4H-SiC in P63mc, no. 186, Sc–Cl complex (Sc_Si–Cl_C), 4H polytype, charge -2, on the C site with 4 Si at 1.88 to 1.90 Å and the Si site with 4 C at 1.88 to 1.89 Å, atom: Sc with 3 C at 2.07 to 2.14 Å and 1 Cl at 2.31 Å, part of the defect
functional: HSE06 ΔSCF on r2SCAN geometries
remark: such values missed their lab check, which had only other elements
Sc 2p XPS chemical shift vs. Sc on the Si site (q = -1): 0.20 eV

GaN, vacancy–Sc complex (V_N–Sc_Ga), charge +1, atom: Sc with 3 N at 2.04 to 2.06 Å, part of the defect
functional: r2SCAN ΔSCF
remark: such values missed their lab check, which had only other elements
Sc 2p XPS chemical shift vs. Sc on the Ga site (q = 0): 0.84 eV
initial-state contribution to the Sc 2p core-level shift relative to substitutional Sc on the Ga site in charge state 0: 1.23 eV
final-state relaxation contribution to the Sc 2p BE shift (reference: Sc on the Ga sublattice at charge 0): -0.39 eV